DFT (PBEsol) gives an yttrium substitutional on hafnium (10-fold site) in monoclinic Hf$_2$PtGa$_2$ (C2/m) (substituted fraction x = 1/12) a ΔE$_{sub}$ of -0.12 eV.
r2SCAN+SOC gives a tin substitutional on gallium in orthorhombic Y$_5$Ir$_2$Ga (Fmmm) (substituted fraction x = 1/4) (remark: doubtful: it includes the strain energy of another functional's geometry) a ΔE$_{sub}$ of -0.64 eV.
DFT (PBEsol) predicts that an antimony substitutional on niobium in orthorhombic ScNbO$_4$ (Pnc2) (substituted fraction x = 1/8) has a ΔE$_{sub}$ of 4.60 eV.
DFT (PBEsol) gives a lead substitutional on indium in cubic CaYAgIn (F$\bar{4}$3m) (substituted fraction x = 1/8) a ΔE$_{sub}$ of -0.32 eV.
mBEEF gives a platinum substitutional on beryllium in zinc-blende BeSe (substituted fraction x = 1/27) (remark: doubtful: it includes the strain energy of another functional's geometry) a ΔE$_{sub}$ of 3.60 eV.
rev-vdW-DF2 gives a tantalum substitutional on niobium in rhombohedral Zr$_3$NbTe$_8$ (R$\bar{3}$m) (substituted fraction x = 1/4) (remark: doubtful: it includes the strain energy of another functional's geometry) a ΔE$_{sub}$ of 0.26 eV.
hybrid DFT (HSE06) gives a boron substitutional on zinc in a sheet of ZnMoO$_4$ (substituted fraction x = 1/6) (remark: doubtful: it includes the strain energy of another functional's geometry) a ΔE$_{sub}$ of -0.10 eV.
hybrid DFT (HSE06) gives Sb substituting for Te (site 4 of 4) in Pb4SnSTe4 (Cm) (1 in 12) (remark: doubtful: it includes the strain energy of another functional's geometry) a ΔE$_{sub}$ of 1.25 eV.